First-principles data

formula	symmetry	case	functional	work function [eV]
Gd<sub>2</sub>V<sub>2</sub>O<sub>7</sub>(110) surface	Fd-3m	terminated by GdVO<sub>3</sub> over 2 O	r2SCAN	3.7
Pt<sub>4</sub>AlSi<sub>3</sub>(001) surface	Pm	terminated by Si over Pt	r2SCAN	4.8
Y<sub>2</sub>PtSi<sub>3</sub>(0001) surface	P6/mmm	terminated by half a layer of Y over PtSi<sub>3</sub>	r2SCAN	2.6
BaSrNi<sub>4</sub>Ge<sub>2</sub>(10-10) surface	P-6m2	terminated by 2 Ge over SrNi<sub>2</sub>	r2SCAN	4.2
TmAu<sub>2</sub>(001) surface	I4/mmm	terminated by Au over Tm	r2SCAN	4.7
Y<sub>3</sub>ScAl<sub>4</sub>(001) surface	P4/mmm	terminated by Y over Al and Sc	r2SCAN	3.5
ScTa4B6	Cmmm	(001) surface, ending in ScTa2B2 over Ta2B4	r2SCAN	4.2
Fe<sub>2</sub>Rh<sub>4</sub>ZnGa(101) surface	P4/mmm	terminated by half a layer of ZnGa over 2 Rh	r2SCAN	4.5
Y3As2Te	P-3m1	(0001) surface, ending in half a plane of Te over Y	r2SCAN+rVV10	4.5
SrCu3O4	P4/mmm	(110) surface, ending in SrCuO2 over Cu2O2	r2SCAN	3.5
CaRh<sub>2</sub>Sn<sub>2</sub>(001) surface	P4/nmm	terminated by Rh over 2 Sn	r2SCAN	4.2
Fe5B6	Cmmm	(131) surface, ending in B over Fe2B2	r2SCAN	5.0
La<sub>2</sub>Co<sub>2</sub>Ga<sub>2</sub>C(100) surface	C2/m	terminated by Ga (out of CoGa) over Co (out of CoGa) and La	r2SCAN	4.2
CuGaGeTe<sub>4</sub>(101) surface	I-4	terminated by Te over Cu	r2SCAN+rVV10	5.2
Dy2RuB6	Pbam	(041) surface, ending in B over 2 B	r2SCAN	3.8
SrIrTeO<sub>6</sub>(10-11) surface	P312	terminated by 2 O over Ir	r2SCAN	4.8
Fe5Al4Si	P4/mmm	(001) surface, ending in Fe over Al, Fe, Al and Fe	r2SCAN	4.3
hexagonal MnNiGe(0001) surface	P6<sub>3</sub>/mmc	terminated by NiGe over Mn	r2SCAN	4.8
Nd3S4	I-43d	(211) surface, ending in S over S and Nd	r2SCAN	3.9
Heusler Ni<sub>2</sub>ZrGa(110) surface	-	terminated by Ni<sub>2</sub>ZrGa over Ni<sub>2</sub>ZrGa	r2SCAN	3.9
G-phase Zr<sub>6</sub>Co<sub>7</sub>Al<sub>16</sub>(100) surface	-	terminated by 4 Al over Zr	r2SCAN	4.2
Mg5In3	Fmmm	(111) surface, ending in In over Mg	r2SCAN	4.0
HgCdTeS(0001) surface	R3m	terminated by half a layer of Hg over Te	r2SCAN+rVV10	5.4
CuGe<sub>2</sub>As<sub>3</sub>(010) surface	Imm2	terminated by GeAs over CuAs	r2SCAN	4.7